Q: What does r2SCAN+rVV10 give for cubic Ca6TiO8 in #225?
A: The density ρ is 3.35 g/cc, the energy relative to competing phases is 22 meV atom⁻¹ and the atomisation energy per atom is 6.07 eV atom⁻¹.

Task: estimate the r²SCAN result for HfGe in Pnma.
Answer: density ρ 11.49 g/cc, energy relative to competing phases 2 meV atom⁻¹, atomisation energy per atom 5.81 eV atom⁻¹ and density of states at the Fermi energy 0.17 per eV per atom

Q: What does r²SCAN give for monoclinic LiTi4O8 in #8?
A: The density ρ is 3.68 g/cc, the energy relative to competing phases is 29 meV atom⁻¹, the atomisation energy per atom is 6.49 eV atom⁻¹ and the density of states at the Fermi energy is 0.27 per eV per atom.

Q: What does r²SCAN give for orthorhombic TaFeGe in #62?
A: The density ρ is 11.79 g/cc, the energy relative to competing phases is -19 meV atom⁻¹, the atomisation energy per atom is 5.78 eV atom⁻¹ and the density of states at the Fermi energy is 0.44 per eV per atom.

Q: What does r2SCAN+rVV10 give for cubic Gd3AlO in #221?
A: The density ρ is 7.91 g/cc, the energy relative to competing phases is 0 meV atom⁻¹, the atomisation energy per atom is 5.36 eV atom⁻¹ and the density of states at the Fermi energy is 0.35 per eV per atom.

Q: What does r²SCAN give for tetragonal RhZn4 in #87?
A: The density ρ is 8.89 g/cc, the energy relative to competing phases is 40 meV atom⁻¹, the atomisation energy per atom is 2.55 eV atom⁻¹ and the density of states at the Fermi energy is 0.31 per eV per atom.

Q: What does rev-vdW-DF2 give for β-InSe in P63/mmc?
A: The density ρ is 5.36 g/cc and the energy relative to competing phases is -18 meV atom⁻¹.
As measured, it has a density of 5.55 g/cm³ (hexagonal).

Task: estimate the r²SCAN result for orthorhombic NaBa2O in #67.
Answer: density ρ 2.87 g/cc, energy relative to competing phases -32 meV atom⁻¹, atomisation energy per atom 3.42 eV atom⁻¹ and density of states at the Fermi energy 0.50 per eV per atom

Q: What does r²SCAN give for hexagonal MgHfB4 in #191?
A: The density ρ is 6.94 g/cc, the energy relative to competing phases is 30 meV atom⁻¹, the atomisation energy per atom is 6.08 eV atom⁻¹ and the density of states at the Fermi energy is 0.11 per eV per atom.

Task: estimate the r2SCAN+rVV10 result for monoclinic Ge2Te3 in #5.
Answer: density ρ 5.19 g/cc, energy relative to competing phases 27 meV atom⁻¹ and atomisation energy per atom 3.15 eV atom⁻¹

Task: estimate the r²SCAN result for cubic Fe3Pd in #225.
Answer: density ρ 8.83 g/cc, atomisation energy per atom 4.51 eV atom⁻¹ and density of states at the Fermi energy 0.62 per eV per atom

Q: What does GGA-PBEsol give for zinc blende InBi?
A: The density ρ is 7.09 g/cc, the energy relative to competing phases is 63 meV atom⁻¹ and the density of states at the Fermi energy is 0.08 per eV per atom.

Q: What does r²SCAN give for tetragonal ThFe4Al8 in #139?
A: The density ρ is 5.71 g/cc, the energy relative to competing phases is -36 meV atom⁻¹, the atomisation energy per atom is 4.46 eV atom⁻¹ and the density of states at the Fermi energy is 0.49 per eV per atom.

Task: estimate the r2SCAN+U result for orthorhombic BaCu3O4 in #65.
Answer: density ρ 5.44 g/cc and energy relative to competing phases 9 meV atom⁻¹

Q: What does r²SCAN give for Hf7B4C4 in Immm?
A: The density ρ is 12.19 g/cc, the energy relative to competing phases is 44 meV atom⁻¹, the atomisation energy per atom is 7.68 eV atom⁻¹ and the density of states at the Fermi energy is 0.15 per eV per atom.

Task: estimate the r²SCAN result for palmierite-type K2Sr(SO4)2.
Answer: density ρ 3.33 g/cc, energy relative to competing phases -11 meV atom⁻¹ and atomisation energy per atom 4.68 eV atom⁻¹
Experiment gives K2Sr(SO4)2 (R-3m) a density of 3.32 g/cm³ (kalistrontite, from X-ray cell).

Q: What does GGA-PBEsol give for orthorhombic Ti4GeN2 in #63?
A: The density ρ is 5.75 g/cc, the energy relative to competing phases is 47 meV atom⁻¹ and the density of states at the Fermi energy is 0.46 per eV per atom.

Q: What does r²SCAN give for hexagonal perovskite Ba3TmRu2O9?
A: The density ρ is 7.15 g/cc and the energy relative to competing phases is -3 meV atom⁻¹.

Q: What does r²SCAN give for tetragonal BeSiP2 in #122?
A: The density ρ is 2.46 g/cc, the energy relative to competing phases is -153 meV atom⁻¹ and the atomisation energy per atom is 4.27 eV atom⁻¹.

Task: estimate the r²SCAN result for hexagonal InGa3Se4 in #186.
Answer: density ρ 4.93 g/cc, energy relative to competing phases 20 meV atom⁻¹ and atomisation energy per atom 3.30 eV atom⁻¹

Q: What does r²SCAN give for tetragonal Ta4FeGe in #125?
A: The density ρ is 14.49 g/cc, the energy relative to competing phases is -3 meV atom⁻¹, the atomisation energy per atom is 6.98 eV atom⁻¹ and the density of states at the Fermi energy is 0.63 per eV per atom.

Task: estimate the r2SCAN+rVV10 result for monoclinic Rb3TbI6 in #5.
Answer: density ρ 3.83 g/cc and energy relative to competing phases 52 meV atom⁻¹

Q: What does optB86b-vdW give for orthorhombic ScSe3 in #63?
A: The density ρ is 5.54 g/cc, the energy relative to competing phases is 34 meV atom⁻¹ and the density of states at the Fermi energy is 0.19 per eV per atom.

Task: estimate the HSE result for monoclinic WMo2O6 in #14.
Answer: density ρ 7.96 g/cc and energy relative to competing phases 12 meV atom⁻¹